| Compound | Symmetry | Case | Method | Remark | Result |
|---|---|---|---|---|---|
| ordered In0.25Ga0.25Al0.5N | P-42m, no. 111 | neutral nitrogen self-interstitial (N_i), 64-site supercell, all Δμ = 0 relative to the elemental phases | r2SCAN+rVV10 | doubtful: it includes the strain energy of another functional's geometry | defect formation energy 3.70 eV |
| RuFe2Ni3 | P4/mmm, no. 123 | - | GGA-PBEsol | - | theoretical band gap 0.00 eV |
| Na3SbO3 | I-43m | N substituting for O, 1 in 12 | MACE-MPA-0+D3(BJ) (machine-learned potential) | - | substitution energy 4.94 eV |
| WSSe | R3m, no. 160 | 2D sheet, 1-layer slab | PBE+D3(BJ) | doubtful | electron affinity 3.24 eV |
| ZrSi2-type HfGe2(001) surface | - | 5.6 Å thin film | GGA-PBE | - | density of states within about 0.2 eV of the Fermi level 0.467 states/eV per atom |
| ordered PbS0.75Se0.25(10-10) surface | R-3m, no. 166 | 6.2 Å thin film | GGA-PBE | - | ionization energy 4.60 eV |
| SnGeSeTe | R3m | - | PET-OMAD-S (machine-learned potential) | - | elastic constant C44 32.52 GPa; Poisson's ratio (Hill average) 0.248 |
| In3As2Sb(100) surface | I-4m2, no. 119 | 6.6 Å thin film | PW91 | - | electron affinity 4.38 eV |
| TaPbSe2 | P-6m2 | - | GGA-PBE | doubtful | density of states within about 0.4 eV of the Fermi level 0.393 states/eV per atom |
| ordered Sc0.8In0.2N(100) surface | C2/m, no. 12 | 13.8 Å thin film | DFT-LDA | - | work function 3.78 eV |
| TiVRuC | P-3m1, no. 164 | iridium on the ruthenium site (Ir_Ru), x_Ir = 25% | r²SCAN | - | density of states within about 0.4 eV of the Fermi level 0.658 states/eV per atom |
| ordered Sc0.5In0.5N | P3m1, no. 156 | neutral vacant scandium site (Vac_Sc), -2% biaxial (0001) strain, 36-atom supercell, elemental reference states | MACE-MPA-0 (machine-learned potential) | - | defect formation energy 7.09 eV |
| La6AlAs | P4/mmm, no. 123 | - | PET-OMat-S (machine-learned potential) | - | volume 29.6 Å³/atom |
| TiPtSi2 | Pmn2_1, no. 31 | - | GGA-PBE | - | lattice constant a 4.047 Å; lattice constant b 5.655 Å; lattice constant c 5.110 Å; density 8.495 g/cm³; mean distance to the nearest neighbour 2.564 Å; shortest distance between two atoms 2.540 Å |
| ordered MgSn0.5Si0.5N2 | I-4, no. 82 | neutral vacant tin site (Vac_Sn), supercell of 32 atoms | GGA-PBEsol | - | net spin moment of the cell 4 μB; largest spin moment on one atom 0.524 μB |
| Ba3HfPb2O9 | P4/mmm, no. 123 | neutral vacant oxygen site (Vac_O) (site 2 of 4), supercell of 30 atoms | GGA-PBE | doubtful | density of states within about 0.4 eV of the Fermi level 0.064 states/eV per atom |
| CuPt | P4/mmm, no. 123 | - | DFT-LDA | doubtful | density of states within about 0.2 eV of the Fermi level 0.925 states/eV per atom |
| HgZn2SeTe2 | Imm2, no. 44 | - | PET-MAD-S 1.6 (machine-learned potential) | - | volume 28.7 Å³/atom |
| NaLaZr2O6 | Imm2, no. 44 | - | GGA-PBEsol | - | mean electron mass 1.09 m_e |
| B2 SrCd | - | - | WC | doubtful: it includes the strain energy of another functional's geometry | energy of formation -0.33 eV/atom |
| ordered Ba0.5Sr0.5Ag2O2 | I-4m2, no. 119 | - | GGA-PBEsol | - | theoretical band gap 1.60 eV |
| 4H hexagonal Ag | - | substitutional gold atom (Au_Ag) (site 2 of 2), x_Au = 25% | DFT-LDA | doubtful | density of states within about 0.4 eV of the Fermi level 0.273 states/eV per atom |
| Zr2TiSi3O12 | P2, no. 3 | - | GGA-PBE | - | mean electron mass 2.25 m_e |
| ordered Zr0.5Hf0.5O2 | P-4m2, no. 115 | - | GGA-PBE | - | lattice constant a 3.606 Å; lattice constant c 5.255 Å; density 8.112 g/cm³; mean distance to the nearest neighbour 2.072 Å; mean distance from Hf to its 4 nearest neighbours 2.067 Å |
| Pt(001) surface | - | 7.9 Å thin film | revPBE | - | density of states within about 0.2 eV of the Fermi level 1.824 states/eV per atom |
| ordered NbAs1.5P0.5(100) surface | C2/m, no. 12 | 9.2 Å thin film | MACE-MPA-0 (machine-learned potential) | - | surface energy 0.94 J/m2 |
| ordered W0.6Mo0.4N | Cm, no. 8 | neutral interstitial boron (B_i), 30-site supercell, all Δμ = 0 relative to the elemental phases | GGA-PBEsol | - | defect formation energy 2.95 eV |
| SbSeI | Pnma, no. 62 | bromine on the selenium site (Br_Se), 1/8 substitution | PET-OMat-S+D3(BJ) (machine-learned potential) | - | substitution energy -0.04 eV |
| TaNbP2 | P-6m2 | V substituting for Ta, 1 in 9 | rSCAN | doubtful: it includes the strain energy of another functional's geometry | substitution energy 0.61 eV |
| Mg3H4O5 | P-3m1, no. 164 | bismuth on the magnesium site (Bi_Mg) (site 1 of 2), 1/12 substitution | r2SCAN+rVV10 | - | net spin moment of the cell 1 μB; largest spin moment on one atom 0.435 μB |
| ordered AlP0.5Sb0.5(010) surface | Cm, no. 8 | 10.4 Å thin film | GGA-PBE | - | ionization energy 5.20 eV |
| YNiAl | P-62m, no. 189 | - | GGA-PBEsol | - | density of states within about 0.4 eV of the Fermi level 0.727 states/eV per atom |